Relaxed structures from a DFT study of interstitial N in Ge4Se3S (P-1)

They can include metastable forms and reference structures, such as a clean host or a free molecule. Learned potentials proposed many of the starting structures, and made any amorphous part.

A periodic cell (Ge32NS8Se24, charge -3), relaxed in r2SCAN+rVV10 with forces of up to 0.12 eV/Å left:
65
Lattice="-11.7588 0.0165 -0.0215 3.5389 -2.9523 -10.8487 -3.7098 -11.5476 0.0072" pbc="T T T"
Ge -5.909 -13.319 -9.566
Ge -11.732 -13.479 -9.541
Ge -9.325 -10.551 -9.454
Ge -3.526 -10.461 -9.495
Ge -6.874 -7.696 -9.504
Ge -1.149 -7.646 -9.486
Ge -4.568 -4.748 -9.494
Ge 1.361 -4.816 -9.445
Se -9.474 -8.029 -9.275
Se -7.086 -5.063 -9.313
Se -2.476 -13.832 -9.207
Se -8.387 -13.743 -9.224
Se -0.088 -10.951 -9.205
Se -6.028 -10.79 -9.166
Se -1.169 -5.121 -9.179
Se -3.667 -7.964 -9.146
S -2.998 -10.905 -7.096
S -9.93 -5.194 -7.108
S -4.135 -5.078 -7.076
Se -1.75 -2.158 -7.059
S -8.914 -10.888 -7.033
Se -0.639 -8.002 -6.996
Se -7.624 -2.227 -7.029
Ge -9.837 -7.61 -6.784
Ge -7.535 -4.819 -6.82
Ge -8.835 -13.302 -6.687
Ge -2.951 -13.292 -6.704
Ge -0.621 -10.541 -6.73
Ge -1.756 -4.692 -6.69
Ge -6.548 -10.469 -6.592
Se -6.606 -7.965 -6.61
Ge -4.105 -7.48 -6.541
Ge -7.814 -7.047 -4.218
Ge -6.884 -12.573 -4.129
Ge -10.236 -9.889 -4.082
Ge -4.353 -9.5 -4.061
Ge -5.465 -3.909 -4.132
Ge 0.379 -3.907 -4.141
Ge -9.007 -1.289 -4.121
Ge -1.978 -6.822 -4.034
Se -10.156 -12.47 -3.9
Se -4.353 -12.042 -3.947
Se -5.309 -6.476 -3.855
S -3.066 -3.46 -3.927
S -7.82 -9.478 -3.794
S -1.946 -9.243 -3.734
Se -11.268 -6.364 -3.713
S -9.056 -3.629 -3.686
Se -0.367 -3.286 -1.771
Se -10.635 -9.675 -1.662
Se -5.746 -3.688 -1.688
Se -9.528 -0.693 -1.675
Se -4.928 -9.226 -1.588
Se -8.112 -6.706 -1.647
Se -2.495 -6.273 -1.601
Se -3.544 -0.656 -1.624
Ge -2.855 -3.699 -1.518
Ge -0.323 -0.863 -1.477
Ge -13.113 -9.725 -1.423
Ge -7.462 -9.583 -1.412
Ge -6.034 -1.191 -1.373
Ge -5.015 -6.668 -1.337
Ge -10.696 -6.684 -1.098
Ge -8.669 -4.166 -1.133
N -10.272 -4.942 -0.514

A periodic cell (Ge72NS18Se54, charge -1), relaxed in r2SCAN+rVV10:
145
Lattice="7.2487 8.5952 -10.8559 7.1351 8.7137 10.8612 10.3895 -8.62 10.8881" pbc="T T T"
S 5.542 6.419 -7.033
Se 7.92 9.383 -7.043
Ge 7.943 6.814 -6.724
Ge 7.566 4.646 -4.132
Ge 10.022 7.624 -4.113
Ge 12.298 10.439 -4.08
Se 10.088 5.067 -3.847
S 12.403 8.001 -3.78
Se 4.7 2.181 -1.683
Se 10.58 2.172 -1.642
Se 7.127 5.078 -1.646
Se 12.998 5.08 -1.618
Se 9.5 7.932 -1.611
Se 11.913 10.85 -1.561
Ge 2.175 1.86 -1.464
Ge 8.059 1.846 -1.445
Ge 13.937 1.857 -1.391
Ge 4.608 4.711 -1.379
Ge 6.968 7.615 -1.436
Ge 12.851 7.621 -1.416
Ge 10.485 4.71 -1.35
Ge 11.792 13.392 -1.302
Ge 9.406 10.455 -1.232
Ge 6.14 0.993 1.284
Ge 17.818 1.043 1.368
Ge 11.934 1.061 1.365
Ge 8.562 3.9 1.435
Ge 10.868 6.835 1.379
Ge 16.76 6.797 1.419
Ge 15.65 12.591 1.385
Se 3.618 0.644 1.492
Se 6.026 3.531 1.488
Ge 14.336 3.903 1.483
Ge 13.296 9.682 1.472
Se 9.432 0.673 1.636
Se 11.788 3.597 1.614
Se 8.36 6.439 1.642
Se 14.233 6.462 1.64
Se 15.312 0.696 1.663
Se 17.817 3.561 1.675
Se 16.634 9.344 1.654
Se 10.762 9.365 1.677
Se 13.142 12.23 1.672
Se 15.574 15.13 1.653
N 3.269 3.385 3.208
S 4.149 -2.195 3.797
S 10.022 -2.224 3.833
Se 6.47 0.717 3.816
S 8.918 3.545 3.805
S 14.672 3.58 3.803
Se 5.346 6.397 3.82
S 7.828 9.294 3.829
S 13.741 9.315 3.83
Se 12.326 0.711 3.87
Ge 3.211 1.376 3.871
Ge 5.226 3.795 3.876
Se 11.272 6.471 3.873
Se 17.159 6.456 3.908
Se 16.083 12.25 3.871
Se 10.179 12.26 3.883
Ge 6.523 -1.826 4.134
Ge 8.986 1.127 4.127
Ge 14.838 1.218 4.142
Ge 11.331 3.913 4.118
Ge 7.879 6.847 4.129
Ge 13.806 6.876 4.129
Ge 16.14 9.688 4.137
Ge 12.404 -1.833 4.177
Ge 17.331 3.886 4.162
Ge 10.211 9.697 4.165
Ge 12.709 12.7 4.161
S 19.939 4.179 4.448
Ge 6.189 -3.973 6.748
Ge 12.064 -3.976 6.733
Ge 14.543 -0.999 6.748
Ge 10.983 1.799 6.747
Ge 13.482 4.753 6.737
Ge 15.811 7.536 6.739
Ge 9.887 7.566 6.724
Ge 12.372 10.538 6.699
Ge 18.264 10.508 6.729
Ge 8.655 -1 6.751
Ge 16.862 1.817 6.809
Ge 7.542 4.778 6.75
Ge 21.629 7.54 6.81
Se 8.714 -3.556 7.027
Se 14.591 -3.557 7.008
Se 7.595 2.226 7.012
Se 13.51 2.202 7.043
Ge 19.356 4.728 6.988
Se 12.414 7.985 7.007
S 11.042 -0.626 7.08
S 16.927 -0.621 7.087
S 9.934 5.141 7.059
S 15.867 5.118 7.112
Se 18.326 7.956 7.058
S 14.754 10.929 7.052
S 20.642 10.91 7.09
Se 19.385 2.191 7.179
S 21.724 5.126 7.242
Se 9.218 -6.434 9.245
Se 11.636 -3.533 9.229
Se 8.129 -0.652 9.239
Se 14.007 -0.675 9.247
Se 10.533 2.249 9.233
Se 12.92 5.113 9.221
Se 9.46 8.023 9.207
Se 15.345 8.017 9.227
Se 16.4 2.237 9.303
Se 7.061 5.121 9.25
Se 21.214 8.029 9.3
Ge 10.391 4.791 9.43
Se 18.778 5.126 9.446
Ge 9.128 -3.9 9.529
Ge 11.481 -0.992 9.452
Ge 8.026 1.884 9.508
Ge 16.24 4.781 9.501
Ge 12.835 7.646 9.501
Ge 6.956 7.66 9.501
Ge 13.894 1.857 9.559
Ge 18.702 7.679 9.577
Ge 13.116 -4.795 12.194
Ge 15.367 -1.783 12.233
Ge 14.278 4 12.226
Ge 20.159 3.983 12.271
Ge 10.86 6.803 12.292
Ge 16.731 6.845 12.324
Ge 11.925 1.117 12.37
Ge 17.766 1.056 12.36
Ge 22.607 6.866 12.357
Se 12.89 -2.252 12.522
Se 11.754 3.683 12.452
Se 14.204 6.531 12.507
Se 15.236 0.742 12.551
Se 17.648 3.601 12.558
Se 20.082 6.522 12.565
S 12.281 0.902 14.691
Se 14.68 3.682 14.732
Ge 12.494 -1.897 15.012
Ge 14.618 1.124 15.034
Ge 11.37 4.053 14.954
Ge 17.198 4.062 15.035
Ge 16.859 1.922 17.605
Se 16.915 -0.634 17.891
S 19.246 2.309 17.917

A periodic cell (Ge72NS18Se54, charge -1), relaxed in r2SCAN+rVV10 with forces of up to 0.17 eV/Å left:
145
Lattice="7.2487 8.5952 -10.8559 7.1351 8.7137 10.8612 10.3895 -8.62 10.8881" pbc="T T T"
Se 7.861 9.286 -6.927
Ge 8.323 6.771 -6.658
Ge 10.427 9.326 -6.69
N 10.32 7.274 -6.492
Ge 13.414 4.646 -4.078
Ge 7.514 4.668 -4.113
Ge 10.007 7.603 -4.119
Ge 12.315 10.435 -4.122
Se 10.072 5.06 -3.888
S 12.395 7.98 -3.836
Se 4.686 2.182 -1.623
Se 10.55 2.207 -1.644
Se 7.128 5.083 -1.59
Se 12.969 5.098 -1.598
Se 11.916 10.847 -1.6
Ge 12.799 7.644 -1.46
Ge 13.923 1.846 -1.394
Ge 2.152 1.886 -1.417
Ge 8.027 1.868 -1.423
Ge 10.454 4.748 -1.379
Ge 6.998 7.629 -1.352
Se 9.516 7.938 -1.45
Ge 11.763 13.383 -1.387
Ge 4.625 4.719 -1.301
Ge 9.41 10.465 -1.278
Ge 10.801 6.875 1.331
Ge 6.069 1.073 1.362
Ge 11.959 1.054 1.397
Ge 16.735 6.775 1.399
Ge 15.637 12.578 1.359
Ge 17.858 1.008 1.467
Ge 8.451 3.928 1.472
Ge 14.38 3.891 1.492
Ge 13.264 9.715 1.465
Se 3.564 0.655 1.637
Se 9.457 0.676 1.655
Se 15.337 0.676 1.66
Se 5.927 3.595 1.695
Se 11.844 3.593 1.671
Se 17.723 3.555 1.699
Se 14.227 6.433 1.66
Se 8.31 6.47 1.674
Se 16.633 9.317 1.667
Se 10.739 9.4 1.696
Se 13.137 12.247 1.67
Se 15.594 15.116 1.674
S 4.157 -2.227 3.509
S 10.033 -2.235 3.821
S 15.736 -2.189 3.837
S 14.812 3.534 3.849
S 8.925 3.565 3.826
S 7.826 9.35 3.815
S 13.718 9.311 3.82
Se 6.486 0.726 3.869
Se 12.37 0.698 3.888
Se 17.162 6.449 3.891
Se 11.247 6.5 3.852
Se 16.056 12.212 3.86
Ge 12.459 -1.861 4.124
Ge 9.014 1.143 4.143
Ge 14.901 1.092 4.145
Ge 11.307 3.954 4.148
Ge 13.765 6.884 4.139
Ge 16.093 9.654 4.147
Ge 18.55 12.57 4.144
Ge 6.563 -1.794 4.169
Ge 17.204 3.901 4.177
Ge 5.268 4 4.183
Ge 7.881 6.927 4.152
Ge 10.198 9.751 4.171
Ge 12.631 12.823 4.159
Ge 7.547 4.787 6.739
Ge 13.45 4.77 6.742
Ge 9.892 7.586 6.712
Ge 18.241 10.544 6.744
Ge 12.348 10.573 6.74
Ge 12.064 -3.953 6.776
Ge 8.647 -0.989 6.753
Ge 14.586 -1.005 6.76
Ge 10.979 1.817 6.756
Ge 16.902 1.767 6.77
Ge 19.342 4.725 6.759
Ge 15.763 7.582 6.768
Ge 21.641 7.56 6.774
Se 8.694 -3.542 7.036
Se 7.609 2.242 7.019
Se 13.497 2.222 7.044
S 9.943 5.167 7.048
Se 12.409 8.005 6.999
Se 18.284 8.001 7.042
Se 14.593 -3.556 7.076
S 11.027 -0.611 7.083
S 16.954 -0.645 7.148
Se 19.405 2.191 7.095
S 21.716 5.14 7.125
S 15.826 5.157 7.092
S 14.724 10.941 7.076
S 20.613 10.929 7.101
Se 9.2 -6.422 9.243
Se 8.092 -0.635 9.225
Se 13.998 -0.649 9.242
Se 10.527 2.269 9.248
Se 7.043 5.135 9.242
Se 12.903 5.135 9.227
Se 18.787 5.129 9.244
Se 9.436 8.051 9.221
Se 11.616 -3.513 9.264
Se 16.415 2.253 9.259
Se 15.314 8.034 9.258
Se 21.202 8.023 9.26
Ge 10.377 4.808 9.409
Ge 9.112 -3.886 9.537
Ge 11.472 -0.968 9.451
Ge 8.016 1.902 9.512
Ge 13.912 1.883 9.542
Ge 16.268 4.789 9.458
Ge 6.926 7.673 9.529
Ge 12.806 7.669 9.488
Ge 18.695 7.662 9.539
Ge 10.761 6.912 11.898
Ge 15.339 -1.75 12.237
Ge 14.28 3.993 12.247
Ge 20.123 4.013 12.235
Ge 11.911 1.078 12.326
Ge 17.784 1.082 12.327
Ge 16.737 6.843 12.333
Ge 13.014 -4.649 12.423
Se 12.821 -2.081 12.447
Ge 22.561 6.821 12.401
Se 15.253 0.784 12.528
Se 11.765 3.642 12.512
Se 17.627 3.616 12.511
Se 19.985 6.551 12.49
Se 14.186 6.527 12.566
S 13.346 -4.833 14.742
Se 15.761 -2.065 14.745
S 12.339 0.735 14.686
Se 14.679 3.661 14.736
Se 20.51 3.665 14.745
Ge 12.453 -1.761 14.955
Ge 14.712 1.107 15.019
Ge 17.213 4.062 15.003
Ge 16.862 1.945 17.621
Se 16.917 -0.606 17.916
S 19.246 2.332 17.963

A periodic cell (Ge72NS18Se54, charge -1), relaxed in r2SCAN+rVV10 with forces of up to 0.18 eV/Å left:
145
Lattice="7.2487 8.5952 -10.8559 7.1351 8.7137 10.8612 10.3895 -8.62 10.8881" pbc="T T T"
Se 7.873 9.289 -6.919
Ge 8.358 6.773 -6.66
Ge 10.448 9.303 -6.678
N 10.347 7.273 -6.497
Ge 7.515 4.65 -4.125
Ge 13.422 4.628 -4.086
Ge 9.977 7.613 -4.062
Ge 12.312 10.431 -4.129
Se 10.07 5.065 -3.87
S 12.371 7.98 -3.823
Se 9.028 10.815 -3.798
Se 4.683 2.178 -1.614
Se 10.557 2.2 -1.63
Se 7.131 5.071 -1.603
Se 12.979 5.086 -1.604
Se 11.926 10.841 -1.602
Ge 12.802 7.636 -1.453
Ge 13.924 1.833 -1.395
Ge 2.15 1.883 -1.421
Ge 8.033 1.857 -1.428
Ge 10.46 4.733 -1.363
Ge 6.976 7.618 -1.358
Se 9.489 7.949 -1.445
Ge 11.763 13.381 -1.389
Ge 4.622 4.713 -1.296
Ge 9.413 10.481 -1.28
Ge 6.067 1.079 1.347
Ge 10.809 6.866 1.344
Ge 11.961 1.065 1.386
Ge 16.724 6.798 1.388
Ge 15.636 12.59 1.362
Ge 17.859 1.009 1.475
Ge 8.46 3.932 1.471
Ge 14.388 3.903 1.483
Ge 13.276 9.725 1.471
Se 3.566 0.652 1.636
Se 9.447 0.695 1.65
Se 15.328 0.679 1.678
Se 5.94 3.597 1.68
Se 11.857 3.596 1.665
Se 17.722 3.557 1.686
Se 8.308 6.474 1.68
Se 14.21 6.451 1.657
Se 16.642 9.333 1.653
Se 10.753 9.394 1.688
Se 13.128 12.265 1.669
Se 15.606 15.125 1.661
S 4.172 -2.235 3.505
S 9.991 -2.203 3.83
S 14.818 3.544 3.845
S 8.938 3.567 3.829
S 13.727 9.324 3.826
S 7.826 9.355 3.818
S 15.681 -2.185 3.866
Se 6.486 0.719 3.859
Se 12.363 0.707 3.883
Se 11.249 6.496 3.861
Se 17.143 6.466 3.888
Se 16.047 12.23 3.869
Ge 12.433 -1.859 4.122
Ge 6.607 -1.793 4.147
Ge 9.022 1.154 4.143
Ge 11.328 3.951 4.148
Ge 13.771 6.9 4.141
Ge 16.11 9.669 4.14
Ge 14.891 1.111 4.159
Ge 17.219 3.913 4.165
Ge 5.269 4.003 4.164
Ge 7.868 6.936 4.161
Ge 10.206 9.748 4.163
Ge 18.546 12.597 4.164
Ge 12.62 12.836 4.159
Ge 7.542 4.782 6.741
Ge 13.446 4.768 6.745
Ge 9.891 7.576 6.717
Ge 12.348 10.561 6.745
Ge 12.072 -3.966 6.765
Ge 8.642 -1 6.751
Ge 14.573 -1.012 6.755
Ge 10.981 1.804 6.752
Ge 16.905 1.754 6.766
Ge 19.332 4.731 6.761
Ge 15.773 7.564 6.754
Ge 21.642 7.554 6.77
Ge 18.235 10.542 6.753
Se 8.706 -3.551 7.042
Se 7.615 2.235 7.013
Se 13.504 2.221 7.04
Se 12.412 7.997 7.012
Se 18.301 7.997 7.027
Se 14.597 -3.564 7.078
S 16.944 -0.654 7.141
S 11.024 -0.62 7.077
S 15.827 5.144 7.093
S 21.714 5.135 7.119
S 9.939 5.161 7.058
S 14.732 10.924 7.069
S 20.618 10.917 7.094
Se 13.984 -0.652 9.246
Se 8.089 -0.642 9.229
Se 10.536 2.254 9.244
Se 7.036 5.134 9.243
Se 12.901 5.124 9.234
Se 18.784 5.125 9.249
Se 9.429 8.049 9.214
Se 15.342 8.02 9.246
Se 9.201 -6.431 9.258
Se 11.63 -3.524 9.259
Se 16.422 2.236 9.258
Se 21.214 8.008 9.265
Ge 11.464 -0.976 9.445
Ge 10.377 4.795 9.419
Ge 9.123 -3.896 9.546
Ge 8.017 1.893 9.511
Ge 13.913 1.875 9.542
Ge 16.268 4.776 9.464
Ge 6.916 7.669 9.527
Ge 12.828 7.657 9.505
Ge 18.697 7.654 9.536
Ge 10.785 6.911 11.904
Ge 15.319 -1.737 12.228
Ge 14.272 3.998 12.244
Ge 20.109 4.015 12.23
Ge 11.925 1.075 12.326
Ge 17.79 1.094 12.332
Ge 16.727 6.862 12.326
Ge 13.007 -4.633 12.412
Ge 22.54 6.826 12.419
Se 12.791 -2.052 12.463
Se 15.265 0.791 12.52
Se 11.755 3.642 12.535
Se 17.607 3.634 12.518
Se 14.182 6.533 12.534
Se 19.976 6.549 12.479
S 13.349 -4.855 14.716
Se 15.746 -2.058 14.741
S 12.353 0.736 14.684
Se 14.666 3.672 14.739
Se 20.497 3.657 14.744
Ge 12.439 -1.733 14.968
Ge 14.728 1.114 15.014
Ge 17.196 4.094 15.016
Ge 16.86 1.944 17.63
Se 16.918 -0.609 17.91
S 19.249 2.322 17.957

A periodic cell (Ge32NS8Se24, charge -1), relaxed in r2SCAN+rVV10 with forces of up to 0.27 eV/Å left:
65
Lattice="-11.7588 0.0165 -0.0215 3.5389 -2.9523 -10.8487 -3.7098 -11.5476 0.0072" pbc="T T T"
Ge -5.857 -13.392 -9.574
Ge -7.066 -7.577 -9.597
Se -8.404 -13.609 -9.451
Ge -11.718 -13.43 -9.514
Ge -1.146 -7.639 -9.525
Ge -3.457 -10.536 -9.418
Se -7.296 -5.047 -9.41
Ge 1.284 -4.825 -9.372
Ge -4.757 -4.623 -9.445
Ge -9.278 -10.509 -9.311
Se -1.316 -5.118 -9.251
Se -2.473 -13.798 -9.25
Se -5.956 -10.891 -9.186
Se -0.056 -10.91 -9.193
Se -3.635 -7.997 -9.192
Se -9.53 -7.938 -9.222
N -5.011 -4.389 -7.468
S -2.991 -10.909 -7.058
Se -6.543 -7.911 -7.053
S -10.179 -5.043 -7.057
S -8.889 -10.813 -7.01
Se -0.713 -7.99 -7.018
Se -7.513 -2.257 -7.046
Se -1.699 -2.273 -7.048
Ge -7.01 -4.762 -6.886
Ge -4.954 -2.29 -6.931
Ge -2.896 -13.334 -6.781
Ge -1.377 -4.801 -6.751
Ge -6.596 -10.48 -6.69
Ge -0.603 -10.525 -6.727
Ge -4.031 -7.72 -6.685
Ge -9.971 -7.387 -6.73
S -3.883 -5.278 -6.52
Ge -10.22 -9.747 -4.259
Ge 0.429 -3.969 -4.184
Ge -8.97 -1.185 -4.232
Ge -4.415 -9.714 -4.143
Ge -7.945 -6.908 -4.147
Ge -2.087 -6.912 -4.105
Ge -5.392 -4.005 -4.122
Ge -3.151 -1.146 -4.127
Se -10.172 -12.284 -3.895
Se -4.339 -12.259 -3.863
S -7.856 -9.325 -3.814
S -2.023 -9.322 -3.823
Se -11.326 -6.478 -3.841
S -8.942 -3.587 -3.841
Se -5.433 -6.516 -3.73
S -3.063 -3.548 -3.689
Se -10.781 -9.347 -1.737
Se -11.874 -3.566 -1.696
Se -6.034 -3.547 -1.664
Se -9.455 -0.658 -1.739
Se -4.913 -9.36 -1.624
Se -2.504 -6.452 -1.605
Se -8.399 -6.432 -1.635
Se -3.599 -0.64 -1.638
Ge -13.295 -9.675 -1.476
Ge -8.551 -3.888 -1.462
Ge -7.437 -9.666 -1.423
Ge -0.195 -1.051 -1.379
Ge -6.116 -1.008 -1.395
Ge -10.883 -6.837 -1.329
Ge -2.615 -3.921 -1.323
Ge -4.996 -6.848 -1.238

A periodic cell (Ge72NS18Se54, charge -1), relaxed in r2SCAN+rVV10:
145
Lattice="7.2487 8.5952 -10.8559 7.1351 8.7137 10.8612 10.3895 -8.62 10.8881" pbc="T T T"
S 5.403 6.402 -7.021
Se 7.946 9.244 -6.993
Ge 8.452 6.732 -6.895
Ge 7.55 4.644 -4.101
Ge 10.1 7.533 -4.064
Ge 12.347 10.394 -4.101
Ge 13.414 4.634 -4.042
Se 9.033 10.794 -3.857
Se 10.078 5.002 -3.714
S 12.452 7.974 -3.68
Se 4.688 2.195 -1.669
Se 10.568 2.149 -1.573
Se 7.104 5.078 -1.604
Se 13.004 5.063 -1.556
Se 9.492 7.955 -1.615
Se 11.914 10.863 -1.61
Ge 2.158 1.868 -1.458
Ge 8.034 1.844 -1.413
Ge 13.928 1.829 -1.391
Ge 6.958 7.625 -1.427
Ge 9.399 10.497 -1.351
Ge 11.754 13.406 -1.421
Ge 4.593 4.72 -1.324
Ge 12.869 7.616 -1.32
Ge 10.489 4.676 -1.225
Ge 6.05 1.092 1.313
Ge 15.605 12.605 1.317
Se 3.498 0.886 1.434
Ge 11.959 1.038 1.388
Ge 17.862 1.011 1.43
Ge 10.859 6.831 1.38
Ge 16.742 6.81 1.394
Se 15.359 15.151 1.442
Ge 8.496 3.923 1.459
Ge 14.407 3.888 1.488
Ge 13.287 9.694 1.465
Se 8.347 6.467 1.641
Se 9.439 0.683 1.654
Se 15.338 0.652 1.675
Se 5.984 3.601 1.668
Se 11.875 3.574 1.679
Se 17.759 3.556 1.673
Se 14.233 6.437 1.678
Se 16.641 9.35 1.662
Se 10.764 9.362 1.655
Se 13.124 12.223 1.667
N 3.238 -1.471 3.402
S 9.996 -2.212 3.831
Se 6.454 0.687 3.849
S 14.83 3.536 3.847
S 3.029 3.647 3.837
S 8.944 3.558 3.826
S 13.723 9.322 3.831
S 7.828 9.35 3.799
Se 12.37 0.703 3.885
Se 11.27 6.481 3.882
Se 17.159 6.473 3.892
Se 16.084 12.289 3.857
Ge 3.256 0.634 3.957
Ge 12.419 -1.862 4.117
Ge 8.995 1.141 4.136
Ge 14.901 1.099 4.149
Ge 17.229 3.916 4.149
Ge 7.884 6.928 4.125
Ge 10.207 9.744 4.134
Ge 16.1 9.716 4.144
Ge 6.731 -1.83 4.176
Ge 11.331 3.928 4.16
Ge 5.329 3.971 4.159
Ge 13.794 6.897 4.166
Ge 18.618 12.478 4.188
Ge 12.654 12.794 4.164
S 4.329 -2.359 4.35
Ge 14.575 -1.02 6.722
Ge 16.905 1.757 6.745
Ge 19.342 4.721 6.714
Ge 7.56 4.76 6.701
Ge 9.897 7.576 6.7
Ge 12.369 10.557 6.705
Ge 12.056 -3.957 6.755
Ge 8.649 -0.99 6.786
Ge 10.983 1.808 6.764
Ge 13.437 4.771 6.761
Ge 15.769 7.571 6.766
Ge 21.636 7.563 6.752
Ge 18.222 10.536 6.787
Se 14.585 -3.564 7.049
Se 8.695 -3.548 7.047
Se 7.63 2.211 7.022
Se 13.505 2.222 7.036
S 9.95 5.153 7.05
Se 12.421 7.996 7.006
Se 18.293 7.979 7.042
S 16.956 -0.659 7.088
S 11.04 -0.614 7.09
S 15.821 5.149 7.085
S 21.713 5.139 7.087
S 14.752 10.928 7.073
S 20.611 10.925 7.104
Se 9.202 -6.429 9.244
Se 14.018 -0.654 9.229
Se 16.436 2.234 9.239
Se 7.023 5.131 9.186
Se 12.894 5.14 9.249
Se 18.798 5.099 9.224
Se 9.444 8.036 9.186
Se 11.631 -3.526 9.255
Se 8.142 -0.642 9.281
Se 10.546 2.271 9.255
Se 15.318 8.015 9.258
Se 21.217 8.005 9.252
Ge 10.365 4.819 9.424
Ge 16.281 4.773 9.449
Ge 9.125 -3.897 9.548
Ge 11.495 -0.98 9.456
Ge 8.038 1.899 9.53
Ge 13.928 1.871 9.535
Ge 18.707 7.627 9.54
Ge 6.929 7.67 9.48
Ge 12.798 7.675 9.512
Ge 15.331 -1.746 12.228
Ge 14.246 4.018 12.237
Ge 20.108 4.019 12.232
Ge 11.914 1.116 12.317
Ge 17.784 1.094 12.316
Ge 16.689 6.851 12.323
Ge 10.635 7.029 12.295
Ge 13.055 -4.662 12.42
Ge 22.573 6.792 12.425
Se 12.819 -2.069 12.489
Se 15.262 0.784 12.513
Se 17.603 3.631 12.513
Se 11.735 3.686 12.544
Se 14.132 6.546 12.539
Se 19.98 6.543 12.489
Se 15.762 -2.079 14.728
S 12.347 0.739 14.685
Se 14.662 3.669 14.737
Se 20.518 3.657 14.736
Ge 12.446 -1.713 14.974
Ge 14.722 1.113 15.006
Ge 17.191 4.083 15.011
Ge 16.851 1.949 17.609
Se 16.915 -0.608 17.865
S 19.239 2.329 17.921

A periodic cell (Ge32NS8Se24, charge -1), relaxed in HSE06:
65
Lattice="-11.7588 0.0165 -0.0215 3.5389 -2.9523 -10.8487 -3.7098 -11.5476 0.0072" pbc="T T T"
Ge -9.254 -10.221 -10.355
Ge -7.207 -7.858 -10.267
Ge -11.82 -13.29 -9.456
Ge -1.122 -7.691 -9.456
Ge -5.931 -13.352 -9.4
Ge 1.329 -4.776 -9.4
Ge -4.703 -4.644 -9.427
Ge -3.431 -10.613 -9.305
Se -9.598 -7.894 -9.343
Se -0.331 -10.819 -9.218
Se -1.203 -5.141 -9.211
Se -7.16 -4.925 -9.241
Se -2.553 -13.804 -9.128
Se -8.417 -13.664 -9.109
Se -3.612 -8.065 -9.146
Se -5.974 -10.884 -8.971
S -9.98 -5.142 -7.066
S -4.132 -5.125 -7.076
Se -6.54 -7.996 -6.969
Se -0.641 -7.968 -6.96
S -8.848 -10.888 -6.864
S -3.031 -10.938 -6.933
Ge -9.873 -7.562 -6.867
Se -1.787 -2.25 -6.933
Se -7.706 -2.087 -6.945
Ge -0.617 -10.55 -6.796
Ge -1.753 -4.786 -6.751
Ge -7.592 -4.66 -6.833
Ge -2.98 -13.345 -6.653
Ge -4.057 -7.524 -6.692
Ge -8.867 -13.281 -6.607
Ge -6.466 -10.523 -6.5
Ge -9.911 -10.03 -4.768
Ge -7.599 -7.154 -4.702
Ge -2.124 -6.947 -4.162
Ge -8.991 -1.127 -4.158
Ge -4.427 -9.685 -4.088
Ge -5.446 -3.946 -4.122
Ge 0.417 -3.88 -4.074
Ge -3.143 -1.114 -4.08
S -7.67 -9.478 -3.905
Se -11.31 -6.443 -3.917
Se -10.166 -12.416 -3.835
S -2.032 -9.299 -3.765
Se -5.273 -6.5 -3.835
S -8.992 -3.523 -3.766
Se -4.348 -12.215 -3.748
S -3.084 -3.523 -3.712
Se -10.724 -9.456 -1.77
Ge -10.5 -7.116 -1.767
Se -8.241 -6.47 -1.716
Se -4.942 -9.329 -1.584
Se -2.612 -6.385 -1.613
Se -6.002 -3.6 -1.605
Se -11.928 -3.424 -1.617
Se -3.591 -0.651 -1.584
Se -9.433 -0.612 -1.627
Ge -7.474 -9.647 -1.479
Ge -13.244 -9.643 -1.438
Ge -8.506 -3.953 -1.401
Ge -5.087 -6.821 -1.281
Ge -2.701 -3.825 -1.334
Ge -6.074 -1.055 -1.29
Ge -0.185 -0.923 -1.232
N -11.407 -6.367 -0.426

A periodic cell (Ge32NS8Se24, charge -3), relaxed in HSE06:
65
Lattice="-11.7588 0.0165 -0.0215 3.5389 -2.9523 -10.8487 -3.7098 -11.5476 0.0072" pbc="T T T"
Ge -11.834 -13.33 -9.688
Ge -6.99 -7.725 -9.597
Ge 1.287 -4.609 -9.561
Ge -5.849 -13.474 -9.46
Ge -9.427 -10.583 -9.486
Ge -1.042 -7.58 -9.451
Ge -4.578 -4.782 -9.54
Se -7.089 -5.198 -9.381
Se -8.396 -13.804 -9.313
Se -5.863 -10.927 -9.266
Se -3.531 -8.062 -9.28
Se -9.481 -8.037 -9.287
Se -1.24 -5.013 -9.324
Se -2.511 -13.705 -9.225
Ge -3.285 -10.648 -9.212
Se -0.103 -10.9 -9.145
S -4.153 -5.173 -7.178
S -9.979 -5.068 -7.224
Se -7.566 -2.267 -7.25
S -8.807 -10.985 -7.14
Se -6.507 -8.035 -7.112
Se -0.701 -7.785 -7.018
Se -1.962 -2.17 -7.014
Ge -7.578 -4.742 -6.897
S -3.101 -10.799 -6.822
Ge -6.449 -10.595 -6.823
Ge -4.005 -7.566 -6.838
Ge -10.009 -7.448 -6.807
Ge -1.778 -4.653 -6.83
Ge -5.036 -1.868 -6.847
Ge -2.802 -13.075 -5.91
Ge -12.603 -10.726 -5.821
N -13.188 -12.253 -4.918
Ge -11.196 -4.182 -4.395
Ge -6.937 -12.666 -4.188
Ge -4.506 -9.653 -4.21
Ge -2.1 -6.856 -4.25
S -8.827 -4.236 -4.23
Ge -5.434 -3.961 -4.204
Ge -10.086 -9.726 -4.13
Ge -7.943 -6.948 -4.131
Se -11.338 -6.633 -3.884
S -3.068 -3.533 -3.859
Se -10.005 -12.224 -3.843
Se -4.454 -12.185 -3.819
S -2.108 -9.226 -3.814
Se -5.413 -6.481 -3.825
S -7.73 -9.443 -3.739
Ge -8.649 -1.536 -3.511
Ge -8.55 -3.874 -1.883
Se -11.753 -3.535 -1.856
Se -10.806 -9.356 -1.663
Se -4.854 -9.327 -1.682
Se -8.322 -6.521 -1.661
Se -2.466 -6.384 -1.714
Se -5.992 -3.603 -1.744
Se -3.509 -0.737 -1.644
Se -13.312 -11.864 -1.453
Ge -2.517 -3.854 -1.509
Ge -7.356 -9.74 -1.358
Ge -13.38 -9.387 -1.41
Ge -10.801 -6.854 -1.358
Ge -4.938 -6.798 -1.295
Ge -5.984 -1.091 -1.32
Ge -0.229 -1.038 -1.302
